Crystal & Case & Theory & Remark & log10(rate on oxidised Co / rate on SiOCH) at 250 °C & log10(rate on oxidised Co / rate on SiOCH) at 350 °C \\
\hline
wurtzite CoO(0001) with 5.7 bridging OH per nm² (a model of cobalt's native oxide) versus methylated amorphous SiO2 (a model of SiOCH), with 2.8 Si-CH3 and 1.4 OH per nm² & initial uptake of bis(ethylcyclopentadienyl)ruthenium after the inhibitor acetic acid (100 Pa; a layer with a one-molecule gap in each cell wherever it stays, which leaves SiOCH with none), precursor partial pressure 10 Pa & transition-state theory on rev-vdW-DF2//r2SCAN+rVV10 (no better than guessing on published processes) & this method missed its lab check on sticking probabilities; first steps on ideal surfaces, not a film's selectivity; one patch of a glass that a learned potential made; the slab may have a lower form; this approach missed its lab check on selectivity; this method nearly closes the oxide's gap; uptake on SiOCH may be too high; uptake on oxidised Co may be too low & -2.1 & -1.8 \\